With r2SCAN meta-GGA, we obtain for Ba4Ga3Si in Pmm2 a bulk modulus B<sub>0</sub> of 25 GPa. Calculations on Rb<sub>2</sub>K<sub>4</sub>Co<sub>2</sub>O<sub>5</sub> in P4<sub>2</sub>/mnm with HSE06 hybrid DFT yield a calculated E<sub>g</sub> of 2.9 eV. With r2SCAN meta-GGA, we obtain for Hf<sub>3</sub>Al<sub>4</sub>C<sub>6</sub> in R-3m a mean atomic volume of 12 Å3/atom. Calculations on a (001)-oriented SrIr<sub>2</sub>GaSi surface in P4/nmm with r2SCAN meta-GGA yield a surface energy per unit area of 1.4 J m-2. Calculations on a (111)-oriented CrReOF<sub>5</sub>·4H<sub>2</sub>O surface in P2<sub>1</sub> with r2SCAN+U+rVV10 (remark: may be polar) yield a surface energy per unit area of 0.5 J m-2. With PET-MAD, by classical dynamics at 300 K, we obtain for wolframite-type zinc tungsten oxide (temperature: 1600) an α<sub>L</sub>(300 K) from MD with a universal MLIP of 10.9 ppm/K. With r2SCAN meta-GGA, we obtain for MnGa<sub>4</sub> in Pnnm a ΔH<sub>f</sub> of 0.0 eV per atom. With r2SCAN meta-GGA, we obtain for Cu<sub>2</sub>CdGeTeS<sub>3</sub> in Cm a bulk modulus B<sub>0</sub> of 69 GPa.